Rb3SeO4H [P-43m, No. 215] was studied in HSE06, where its calculated band gap equals 3.57 eV.

Within RS-DDH, Al2GaBP4 [Pmm2, No. 25] is found to have a calculated smallest direct gap of 1.591 eV.

Within HSE06, SnGaMg2 [I4/mmm, No. 139] (using the Mg2AlSn cell parameters) is found to have a calculated band gap of 0.00 eV.

Nb2RuCu [P4/mmm] was studied in MS-PBEl, where its volume equals 15.1 Å³/atom.